DFT results

Compound	Space group	Case	Method	CBM effective mass [mₑ]
C10H10O2S2	C2/c	-1.5% biaxial strain in the (010) plane	r2SCAN+rVV10	2.39
A-type Y2O3	P-3m1	-2.4% uniaxial strain along [1-100]	DFT-PBEsol	0.78